1. monoclinic C7H5Br2NS (P2_1/c): r2SCAN+rVV10 mean C Bader volume 10.1 Å^3, mean H Bader volume 5.5 Å^3, mean N Bader volume 13.5 Å^3, mean S Bader volume 31.4 Å^3, mean Br Bader volume 35.1 Å^3
2. tetragonal CoGaRhO4 (P4_122): r2SCAN+U average Bader charge of Co 1.38 e, average Bader charge of Ga 1.98 e, average Bader charge of Rh 1.34 e, average Bader charge of O -1.17 e
3. monoclinic Ca3Sn4Te8 (C2/m): r2SCAN+rVV10 plasma energy 1.77 eV, Fermi velocity vF (rms) 4.33 ×10⁵ m/s, product of resistivity and mean free path 72.5 ×10⁻¹⁶ Ω m², minimum plasma energy ħω_p 1.54 eV, highest plasma frequency ωp in any direction 1.99 eV, resistivity–mean free path product along the best axis 59.0 ×10⁻¹⁶ Ω m²
4. monoclinic La2GeRuO8 (C2): r²SCAN valence-band separation Ev1 − Ev2 within the VBM spin channel 0.38 eV
5. orthorhombic Y2ScSbO7 (Imma): r²SCAN energy spacing of the two uppermost valence bands 0.40 eV
6. YAg2SnS4 (I-4m2): r²SCAN mean Ag Bader volume 19.1 Å^3, mean Y Bader volume 14.2 Å^3, mean Sn Bader volume 18.2 Å^3, mean S Bader volume 24.9 Å^3
7. tetragonal DyRh2Si2 (I4/mmm): r²SCAN ε2 at 0.5 eV excluding the intraband (Drude) term 43, ε2 at 0.75 eV excluding the intraband (Drude) term 38, ε2 at 1 eV excluding the intraband (Drude) term 36, ε2 at 1.25 eV excluding the intraband (Drude) term 24, ε2 at 1.5 eV excluding the intraband (Drude) term 22, ε2 at 2 eV excluding the intraband (Drude) term 17
8. TaVW2 (Fm-3m): r²SCAN volume-normalized absorption cross section of a small nanosphere in water (400–700 nm) 12 μm²/μm³, volume-normalized absorption cross section of a small nanosphere in water (700–1350 nm) 4.9 μm²/μm³